DFT results

According to GGA-PBEsol, HfSc$_{2}$PdCu$_{2}$Zn$_{3}$ in Amm2 has an average distance from Sc to its 13 nearest neighbors of 2.920 Å.